Calculated properties

When polar o-Hf0.5Zr0.5O2 with 6.25% of the cations replaced by Ti (single-domain (001) epitaxial film at 0% in-plane biaxial strain, single Hf15Zr15Ti2O64 SQS, 1 ∥ long axis, 3 ∥ polarization defined relative to the fluorite phase) is calculated with r2SCAN+rVV10 (remark: not checked against measurements), the elastic constant C44 is 90 GPa, the elastic constant C55 is 85 GPa and the elastic constant C66 is 129 GPa.
When polar o-HfO2 with 6.25% of the cations replaced by C (σ = 0, Hf30C2O64 SQS (one configuration), monodomain, direction 1 = longest axis, direction 3 = +P defined from the fluorite structure) is calculated with LDA (remark: not checked against measurements), the piezoelectric constant e33 is -0.80 C/m², the piezoelectric constant e31 is -1.00 C/m², the piezoelectric constant e32 is -1.01 C/m², the piezoelectric constant e15 is -0.12 C/m² and the piezoelectric constant e24 is 0.56 C/m².
When the reaction Ti(N(CH3)2)2(C2H5)Cl* → Ti(N(CH3)2)2Cl* + C2H5* on Al-terminated Al3Ti(110) is calculated with optB88-vdW//rev-vdW-DF2 (remark: the same calculation in rev-vdW-DF2 missed its lab check), the activation barrier from the adsorbed reactant is 0.64 eV.
We ran r2SCAN-D4//ωB97X-D3(BJ) on O atom loss from gaseous P(O)H2 to form PH2 (remark: not checked against measurements) and found that its bond dissociation energy at 0 K is 4.76 eV.
When the aminated (001) surface of monoclinic HfO2, bearing bridging NH2 and OH at 3.8 and 3.8 nm⁻², respectively, after adsorbing 1.9 HF per nm² (1.05 nm² surface cell) is calculated with r2SCAN+rVV10 (remark: a rebuilt layer, which a real surface needn't reach; from a provisional projection; the starting surface has a lower form), the mean F-Hf ICOHP (added F bonded to 2 Hf) is -3.70 eV and the mean F-Hf bond order ICOBI (added F bonded to 2 Hf) is 0.37.
We ran r2SCAN+rVV10 on RuO4 adsorbed on a full inhibitor layer of thiophene (bound by thiophene → C4H3S* + ½ H2; 3.9 per nm²) on bare TiN(100) surface (1.78 nm² supercell) and found that its shortest distance from the molecule's O to the surface's Ti is 1.76 Å, its height of the precursor's Ru above the undisturbed layer's top heavy atom is -1.1 Å and its net Bader charge of the adsorbed molecule is -1.57 e.
We ran ωB97X-D3(BJ) on gaseous AuCl(N2)⁺ (doublet, cation of: chloro(dinitrogen)gold) and found that its Au-Cl distance is 2.211 Å, its Au-N distance (center to ligand) is 2.077 Å and its Cl-Au-N angle is 180 degrees.
We ran PBEsol ΔSCF on HSE06 geometries on an O atom (bonded to 2 Si at 1.64 Å with an angle of 164°; 2.4 Å into the amorphous SiO2 from the Si0.75Ge0.25/SiO2 interface at the channel's upper face) in a stack of HfO2/SiO2/Si0.75Ge0.25(001) (channel strained to Si) (remark: atoms' shifts narrowly missed their lab check; one small model of the interface; the alloy is an ordered stand-in) and found that its core-level O 1s binding-energy shift (relative to the mean line inside the amorphous SiO2 on the channel's upper face) is 0.12 eV, its initial-state part of the O 1s shift (relative to the mean line inside the amorphous SiO2 on the channel's upper face) is 0.21 eV and its final-state (screening) part of the O 1s shift (relative to the mean line inside the amorphous SiO2 on the channel's upper face) is -0.09 eV.
When the reaction F* + H* → HF(g) (recombinative desorption) at the two atoms of one dimer (Ge-F and Ge-H) on otherwise clean Si(001)-2×1 (2.36 nm² cell) is calculated with RPBE//r2SCAN+rVV10 (remark: not checked against measurements), the reaction energy (to the separated products) is 1.07 eV, the reaction energy (to the adsorbed products, before desorption) is 1.04 eV and the desorption energy of the gaseous product is 0.03 eV.
When a regular Ga-O bond near the interface of amorphous HfO2 on amorphous InGaZnO4 (1.4 Å into the amorphous InGaZnO4 from interface 1, total charge 0, reaction: among the atoms of Ga-O + H2, a step that breaks Ga-H, Ga-H and O-H and forms Ga-H, Ga-H and O-H) is calculated with HISS (remark: one path at one site in one model; a more direct path may be much lower; not checked against measurements), the forward barrier is 0.92 eV and the reverse barrier is 1.34 eV.
We ran r2SCAN+rVV10 on the etch step *NbOF + *F → NbOF2(g) (the Nb is an adatom, and takes F from the terrace) on (110) surface of niobium carrying 3.3 F per nm² on the terrace (1.23 nm² surface cell) (remark: not checked against measurements; a higher saddle may lie on the way; its electronic state is in doubt; the product is barely a minimum) and found that its reverse barrier (from the adsorbed products) is 0.02 eV.
We ran RPBE ΔSCF on r2SCAN+rVV10 geometries on a C atom (in C3H9Si; bonded to 3 H and Si, and to Mo of the surface; one of 2 alike) of reacted SiMe3Cl (split into C3H9Si (on Mo) and Cl (on Mo)) on bare Mo(110) (coverage 0.89 per nm²) (remark: not checked against measurements; other products may be lower) and found that its core-level C 1s binding-energy shift (relative to C bonded to 3 H and Si in gaseous SiMe3Cl, after adding the adsorbate-free surface's work function) is -1.68 eV.